Relaxed structures from a DFT study of SiH4 adsorbed on Si-terminated HfSi(210) (axes b < c < a)

They can include metastable forms and reference structures, such as a clean host or a free molecule. Learned potentials proposed many of the starting structures, and made any amorphous part.

A slab (H4Hf24Si25), relaxed in rev-vdW-DF2 with the first 20 atoms held:
53
Lattice="11.48 0 0 -4.7718 9.3161 0 0 0 22.5" pbc="T T F"
Si 0.788 1.233 6
Si 4.815 4.577 6
Si -1.598 5.891 6
Si 2.429 9.235 6
Hf 9.566 1.217 6.156
Hf 3.223 2.393 6.156
Hf 7.18 5.875 6.156
Hf 0.837 7.051 6.156
Hf 6.514 2.595 6.669
Hf 0.172 3.771 6.669
Hf 4.129 7.253 6.669
Hf -2.214 8.428 6.669
Si 4.923 0.411 6.825
Si 8.95 3.754 6.825
Si 2.537 5.069 6.825
Si 6.564 8.412 6.825
Si 2.329 3.303 8.543
Si 7.395 4.618 8.543
Si -0.057 7.961 8.543
Si 5.009 9.276 8.543
Hf 0.737 1.109 8.759
Hf 4.684 4.612 8.753
Hf -1.644 5.767 8.758
Hf 2.29 9.266 8.761
Hf 4.036 1.345 9.23
Hf 1.644 5.998 9.23
Hf 9.171 2.484 9.252
Si 0.075 3.76 9.35
Hf 6.795 7.15 9.252
Si 6.452 2.535 9.37
Si 4.067 7.181 9.351
Si -2.301 8.425 9.359
Hf 2.236 3.341 11.168
Hf 7.375 4.539 11.191
Hf 4.982 9.185 11.189
Si -0.158 2.081 11.348
Si -2.54 6.738 11.334
Si 2.587 7.946 11.312
Hf -0.141 8.02 11.278
Si 4.962 3.325 11.354
Hf 1.576 0.089 11.632
Hf -0.792 4.744 11.632
Hf 4.362 5.896 11.623
Hf 6.738 1.211 11.695
Si 3.92 1.258 12.002
Si 1.634 5.818 12.031
Si 9.043 2.554 12.065
Si 6.658 7.199 12.066
H -0.268 7.87 13.26
H 6.688 0.902 13.651
Si 0.831 8.977 13.766
H 1.753 8.048 14.499
H 4.724 0.318 14.784

A slab (H4Hf24Si25), relaxed in rev-vdW-DF2 with the first 20 atoms held:
53
Lattice="11.48 0 0 -4.7718 9.3161 0 0 0 22.5" pbc="T T F"
Si 0.788 1.233 6
Si 4.815 4.577 6
Si -1.598 5.891 6
Si 2.429 9.235 6
Hf 9.566 1.217 6.156
Hf 3.223 2.393 6.156
Hf 7.18 5.875 6.156
Hf 0.837 7.051 6.156
Hf 6.514 2.595 6.669
Hf 0.172 3.771 6.669
Hf 4.129 7.253 6.669
Hf -2.214 8.428 6.669
Si 4.923 0.411 6.825
Si 8.95 3.754 6.825
Si 2.537 5.069 6.825
Si 6.564 8.412 6.825
Si 2.329 3.303 8.543
Si 7.395 4.618 8.543
Si -0.057 7.961 8.543
Si 5.009 9.276 8.543
Hf 2.302 9.269 8.746
Hf 0.746 1.109 8.764
Hf 4.68 4.604 8.762
Hf -1.642 5.763 8.764
Hf 4.028 1.336 9.243
Hf 9.174 2.489 9.235
Hf 1.641 6.003 9.238
Hf 6.793 7.143 9.248
Si 6.451 2.524 9.352
Si 0.086 3.756 9.36
Si 4.068 7.177 9.354
Si -2.306 8.407 9.363
Hf 7.373 4.532 11.188
Hf -0.138 7.975 11.177
Hf 4.992 9.187 11.187
Si -0.172 2.074 11.309
Hf 2.225 3.301 11.285
Si 2.573 7.981 11.343
Si 4.961 3.313 11.375
Si -2.537 6.738 11.354
Hf 6.771 1.245 11.618
Hf -0.797 4.759 11.627
Hf 4.368 5.908 11.633
Hf 1.6 0.118 11.69
Si 4.08 1.146 12.005
Si 1.599 5.881 12.042
Si 9.055 2.551 12.061
Si 6.656 7.196 12.063
H 2.171 3.516 13.254
H 1.494 0.387 13.656
Si 1.799 2.01 13.766
H 0.532 2.367 14.488
H 2.884 1.899 14.791

A slab (H4Hf24Si25), relaxed in rev-vdW-DF2 with the first 20 atoms held:
53
Lattice="11.48 0 0 -4.7718 9.3161 0 0 0 22.5" pbc="T T F"
Si 0.788 1.233 6
Si 4.815 4.577 6
Si -1.598 5.891 6
Si 2.429 9.235 6
Hf 9.566 1.217 6.156
Hf 3.223 2.393 6.156
Hf 7.18 5.875 6.156
Hf 0.837 7.051 6.156
Hf 6.514 2.595 6.669
Hf 0.172 3.771 6.669
Hf 4.129 7.253 6.669
Hf -2.214 8.428 6.669
Si 4.923 0.411 6.825
Si 8.95 3.754 6.825
Si 2.537 5.069 6.825
Si 6.564 8.412 6.825
Si 2.329 3.303 8.543
Si 7.395 4.618 8.543
Si -0.057 7.961 8.543
Si 5.009 9.276 8.543
Hf 0.739 1.104 8.749
Hf 4.687 4.624 8.749
Hf 2.302 9.269 8.735
Hf -1.652 5.76 8.766
Hf 4.029 1.334 9.229
Hf 1.64 5.996 9.243
Hf 6.79 7.147 9.244
Hf 9.181 2.477 9.254
Si 0.076 3.757 9.348
Si -2.312 8.411 9.345
Si 6.447 2.53 9.374
Si 4.06 7.189 9.356
Hf 2.233 3.34 11.181
Hf -0.154 7.999 11.181
Hf 4.977 9.196 11.185
Si -0.117 2.066 11.322
Si 4.905 3.323 11.3
Hf 7.357 4.485 11.303
Si -2.539 6.729 11.357
Si 2.552 7.981 11.353
Hf 1.597 0.072 11.627
Hf -0.795 4.733 11.632
Hf 4.339 5.906 11.621
Hf 6.759 1.26 11.676
Si 3.972 1.207 12.041
Si 9.119 2.499 12.041
Si 6.637 7.233 12.023
Si 1.601 5.851 12.062
H 7.214 4.714 13.259
H 6.575 1.567 13.626
Si 6.859 3.188 13.747
H 5.536 3.508 14.385
H 7.879 3.1 14.837

A slab (H4Hf24Si25), relaxed in rev-vdW-DF2 with the first 20 atoms held:
53
Lattice="11.48 0 0 -4.7718 9.3161 0 0 0 22.5" pbc="T T F"
Si 0.788 1.233 6
Si 4.815 4.577 6
Si -1.598 5.891 6
Si 2.429 9.235 6
Hf 9.566 1.217 6.156
Hf 3.223 2.393 6.156
Hf 7.18 5.875 6.156
Hf 0.837 7.051 6.156
Hf 6.514 2.595 6.669
Hf 0.172 3.771 6.669
Hf 4.129 7.253 6.669
Hf -2.214 8.428 6.669
Si 4.923 0.411 6.825
Si 8.95 3.754 6.825
Si 2.537 5.069 6.825
Si 6.564 8.412 6.825
Si 2.329 3.303 8.543
Si 7.395 4.618 8.543
Si -0.057 7.961 8.543
Si 5.009 9.276 8.543
Hf 4.686 4.609 8.748
Hf 0.737 1.111 8.762
Hf -1.633 5.759 8.763
Hf 2.299 9.266 8.753
Hf 4.027 1.348 9.227
Hf 9.179 2.481 9.246
Hf 1.646 5.998 9.237
Hf 6.786 7.149 9.236
Si 6.451 2.521 9.347
Si 0.083 3.762 9.385
Si 4.064 7.181 9.352
Si -2.299 8.438 9.367
Hf 2.251 3.328 11.186
Hf 7.353 4.497 11.188
Si -2.598 6.686 11.152
Hf -0.136 7.99 11.225
Hf 4.987 9.187 11.186
Si 4.949 3.318 11.341
Si -0.147 2.085 11.354
Si 2.576 7.967 11.351
Hf 6.741 1.243 11.621
Hf 4.351 5.885 11.613
Hf 1.598 0.054 11.719
Hf -0.823 4.795 11.748
Si 3.993 1.236 12.038
Si 1.648 5.825 12.024
Si 9.041 2.53 12.071
Si 6.62 7.178 12.053
Si -1.712 7.147 13.368
H -0.328 7.891 13.361
H -2.592 8.639 13.432
H -1.077 5.554 13.536
H -2.215 6.98 14.762
